Calculated properties

At the r2SCAN meta-GGA level, the (110) surface of Rh4PtGa5 (P4/mmm) (6.2 Å film) shows a D(E) averaged from about 0.2 eV below to about 0.2 eV above E_F of 0.491 states/eV per atom. At the HSE06 hybrid DFT level, the (110) face of Ti2NbRh3 (P4/mmm) (8.2 Å thick film) shows a D(E) averaged from about 0.2 eV below to about 0.2 eV above E_F of 0.597 states/eV per atom.